r2SCAN+rVV10 run on TiGaGe (space group #63) finished: cell volume per atom = 15.7 Å^3/atom
Boltzmann equation in r2SCAN run on MgCd7O8 (space group P3m1) finished: ratio of maximum to minimum directional lattice thermal conductivity at room temperature from the Boltzmann transport equation with the r2SCAN functional = 1.39, r2SCAN BTE phonon thermal conductivity κ_ph in the direction of poorest heat conduction at room temperature = 5.51 W/(m K), ⟨Γ/ω⟩ (phonon BTE, r2SCAN, 300 K) = 1.52 %, average lattice thermal conductivity at room temperature from the Boltzmann transport equation with r2SCAN = 6.23 W/(m K)
DFT (r2SCAN) run on Sc₃InS₆ (space group #146) finished: density = 3.42 g/cc, energy relative to the most stable decomposition products = 45 meV per atom, cohesive energy (E_coh) = 5.02 eV per atom
r2SCAN with spin-orbit coupling run on La₂Ge₂Se (space group #166) finished: signed inversion gap at the r2SCAN level (positive if normal, negative if inverted) = -0.66 eV
hybrid DFT (HSE06) run on Cu₂In₂TeS₃ (space group #5) finished: cell volume per atom = 23.6 Å^3/atom
r2SCAN+rVV10 run on Ti₄GaC₂ (space group #194) finished: E_p,mid/E_p,max of the three principal plasma energies = 1, integrated solar absorptance A_sol of an optically flat surface = 47 %, luminous transmittance in daylight (10 nm film) = 31 %, localised surface plasmon Q factor (−ε_1/ε_2) for 633 nm light = 0.00, power reflection coefficient at 633 nm = 51 %, difference in %R between polarizations (λ = 633 nm) = 6 points
r2SCAN, from the optical spectrum run on Y₄MnGa₁₂ (space group #229) finished: plasma frequency of the Drude term = 3.97 eV
DFT (r2SCAN) run on LiMgIn (space group #194) finished: calculated bandgap energy = 0.00 eV
r2SCAN+rVV10 run on aluminium monoselenide (space group #160) finished: lattice thermal conductivity along the most conductive direction at room temperature (BTE, r2SCAN) = 35.03 W/(m K)
hybrid DFT (HSE06) run on BaGa(BO₃)F₂ (space group #190) finished: calculated bandgap energy = 7.21 eV
DFT (r2SCAN) run on MgAl₂SiN₄ (space group #121) finished: cell volume per atom = 10.5 Å^3/atom
r2SCAN+rVV10 run on TaSb₃O₇ (space group #2) finished: cell volume per atom = 14.6 Å^3/atom
DFT (r2SCAN) run on ordered Ga₀.₅Al₀.₅Sb (space group #115), temperature: 300 finished: lattice thermal conductivity along the most conductive direction at room temperature (BTE, r2SCAN) = 45.36 W/(m K), isotope-pure κ_ph at room temperature, averaged over directions (BTE, r2SCAN) = 44.71 W/(m K), proportion of heat-carrying phonon scattering due to four-phonon interactions in an r2SCAN BTE calculation at room temperature = 18.4 %, MFP below which phonons contribute 50% of κ_lat at room temperature (r²SCAN, BTE) = 1162.4 nm, aa component of the lattice thermal conductivity tensor at room temperature (BTE with r2SCAN force constants) = 45.36 W/(m K), κ_ph(300 K) parallel to b from the Peierls–Boltzmann equation at the r²SCAN level = 45.36 W/(m K)
hybrid DFT (HSE06) run on calcium chromate(VI) (space group #141) finished: formation energy from the elements = -2.19 eV per atom [measured: formation enthalpy = -337.1 kcal/mol]
DFT (r2SCAN) run on Li5NbO5 (space group C2/m) finished: calculated bandgap energy = 3.96 eV
DFT (r2SCAN) run on SrCdZn₂S₄ (space group #121) finished: calculated bandgap energy = 2.20 eV
DFT (r2SCAN) run on Sc₅Se₆ (space group #12) finished: electrical resistivity due to phonon scattering at room temperature in the direction of highest conductivity, calculated with r²SCAN = 29.22 μΩ-cm
Meep, on r2SCAN run on Mg₃Ag₅ (space group #65) finished: WGP ER (λ = 365 nm) = 15.7 dB, WGP transmission T (λ = 365 nm) = 64 %
r2SCAN+U run on melilite-type Sr₂CoGe₂O₇ finished: shear modulus = 35 GPa, Young's modulus E = 92 GPa
r2SCAN+U+rVV10 run on CsTlMnCl4 (space group P21/m), (100) surface (remark: perhaps lowered by a distortion) finished: surface energy per unit area = 0.22 J m⁻²
DFT (r2SCAN) run on MgCoNi (space group Cmcm) finished: density = 6.01 g/cc, energy relative to the most stable decomposition products = 33 meV per atom, cohesive energy (E_coh) = 3.75 eV per atom, DOS(E_F) = 0.55 per eV per atom
DFT (r2SCAN) run on Dy2CuS (space group Cmcm) finished: ρ_ph(300 K) along the best-conducting direction (r2SCAN, SOC-corrected where applicable) = 26.80 μΩ-cm
an optimally tuned hybrid (PBE-based, with a spin-orbit correction) run on AgAl₃As₂Te₂ (space group #115) finished: calculated difference between the minimum direct gap and the fundamental gap with the optimally tuned hybrid functional = 0.04 eV
r2SCAN+U run on Cu₁₁Nb₆O₂₆ (space group #2) finished: shear modulus = 41 GPa, Young's modulus E = 106 GPa